Calculated properties

1. Ba2PtAgN [P4/mmm]: r²SCAN+rVV10 ΔHf -0.57 eV per atom
2. Ti5Rh6Ge [P2/m]: r2SCAN ΔHf -0.82 eV per atom
3. Sr₂Zn₇Si [P4̄m2, no. 115]: r2SCAN ΔHf -0.25 eV per atom
4. Sc₄SiC₂Sb [P6̄m2, no. 187]: r2SCAN ΔHf -0.75 eV per atom